Calculated properties

When Si24.5Na12.2Zr2.8O60.6 glass is calculated with r2SCAN with HSE06's shift (remark: a learned potential made the glass), the calculated optical band gap (Tauc) is 6.12 eV and the index of refraction at 633 nm is 1.530.
We ran r2SCAN with HSE06's shift on Si26.7Sr9.9O63.4 glass (remark: a learned potential made the glass) and found that its calculated optical band gap (Tauc) is 6.47 eV and its index of refraction at 633 nm is 1.570.
We ran r2SCAN with HSE06's shift on amorphous Al53B35Ti12 oxide (remark: a learned potential made the glass) and found that its calculated optical band gap (Tauc) is 4.14 eV and its index of refraction at 633 nm is 1.711.
We ran r2SCAN with HSE06's shift on Nb11.2Pb10.5Si2.4Te10.8O65 glass (remark: a learned potential made the glass) and found that its calculated optical band gap (Tauc) is 3.77 eV and its index of refraction at 633 nm is 2.181.
When germanium-tellurium-selenium glass (32 at.% Ge, 33 at.% Te and 35 at.% Se) is calculated with r2SCAN with HSE06's shift (remark: a learned potential made the glass; this method failed a lab check: Tauc gap, between like materials), the calculated optical band gap (Tauc) is 0.953 eV.
When germanium-antimony-selenium glass (16 at.% Ge, 13 at.% Sb and 71 at.% Se) is calculated with r2SCAN with HSE06's shift (remark: a learned potential made the glass; this method failed a lab check: Tauc gap, between like materials), the calculated optical band gap (Tauc) is 1.58 eV.
We ran r2SCAN with HSE06's shift on amorphous Al66Hf34 oxide (remark: a learned potential made the glass) and found that its calculated optical band gap (Tauc) is 5.91 eV and its index of refraction at 633 nm is 1.854.
When amorphous Sn57In35Zn8 oxide is calculated with r2SCAN with HSE06's shift (remark: a learned potential made the glass), the calculated optical band gap (Tauc) is 2.11 eV and the index of refraction at 633 nm is 2.099.
When Ti15.4Pb5.3Te14.4O64.9 glass is calculated with r2SCAN with HSE06's shift (remark: a learned potential made the glass), the calculated optical band gap (Tauc) is 3.57 eV and the index of refraction at 633 nm is 2.278.
We ran r2SCAN with HSE06's shift on Si13.3Nb10.1Ge8.2O68.4 glass (remark: a learned potential made the glass) and found that its calculated optical band gap (Tauc) is 4.68 eV and its index of refraction at 633 nm is 1.711.
When Hf22.5La15.6O48.9N13 glass is calculated with r2SCAN with HSE06's shift (remark: a learned potential made the glass), the calculated optical band gap (Tauc) is 3.92 eV and the index of refraction at 633 nm is 2.208.
We ran r2SCAN with HSE06's shift on antimony-tellurium-selenium glass (30 at.% Sb, 38 at.% Te and 32 at.% Se) (remark: a learned potential made the glass; this method failed a lab check: Tauc gap, between like materials) and found that its calculated optical band gap (Tauc) is 0.855 eV.
When germanium-antimony-sulfur glass (15 at.% Ge, 23 at.% Sb and 62 at.% S) is calculated with r2SCAN with HSE06's shift (remark: a learned potential made the glass; this method failed a lab check: Tauc gap, between like materials), the calculated optical band gap (Tauc) is 2.09 eV.
We ran r2SCAN with HSE06's shift on amorphous Hf61Al31La8 oxide (remark: a learned potential made the glass) and found that its calculated optical band gap (Tauc) is 5.67 eV and its index of refraction at 633 nm is 1.975.
We ran r2SCAN with HSE06's shift on amorphous Si82P18 oxide (remark: a learned potential made the glass) and found that its calculated optical band gap (Tauc) is 7.85 eV and its index of refraction at 633 nm is 1.483.
When amorphous Ta89Y11 oxide is calculated with r2SCAN with HSE06's shift (remark: a learned potential made the glass), the calculated optical band gap (Tauc) is 4.63 eV and the index of refraction at 633 nm is 2.092.
When amorphous Si63Al27B10 oxide is calculated with r2SCAN with HSE06's shift (remark: a learned potential made the glass), the calculated optical band gap (Tauc) is 6.92 eV and the index of refraction at 633 nm is 1.512.
We ran r2SCAN with HSE06's shift on Si24Ca14.1O62 glass (remark: a learned potential made the glass) and found that its calculated optical band gap (Tauc) is 6.54 eV and its index of refraction at 633 nm is 1.599.
We ran r2SCAN with HSE06's shift on La27.5Mg9.4Hf4.1O58.9 glass (remark: a learned potential made the glass) and found that its calculated optical band gap (Tauc) is 5.05 eV and its index of refraction at 633 nm is 2.034.
We ran r2SCAN with HSE06's shift on Si20.2Al19.4O41.6N18.7 glass (remark: a learned potential made the glass) and found that its calculated optical band gap (Tauc) is 5.34 eV and its index of refraction at 633 nm is 1.745.
We ran r2SCAN with HSE06's shift on a-Nb0.54La0.32Si0.14Ox (remark: a learned potential made the glass) and found that its calculated optical band gap (Tauc) is 4.53 eV and its index of refraction at 633 nm is 2.039.
When a-Al0.44Zr0.25Mg0.22Hf0.09Ox is calculated with r2SCAN with HSE06's shift (remark: a learned potential made the glass), the calculated optical band gap (Tauc) is 5.44 eV and the index of refraction at 633 nm is 1.878.
We ran r2SCAN with HSE06's shift on amorphous Sn12Sb10Te52S26 (remark: a learned potential made the glass; this method failed a lab check: Tauc gap, between like materials) and found that its calculated optical band gap (Tauc) is 0.358 eV.
We ran r2SCAN with HSE06's shift on amorphous Hf59Ta41 oxide (remark: a learned potential made the glass) and found that its calculated optical band gap (Tauc) is 4.94 eV and its index of refraction at 633 nm is 2.106.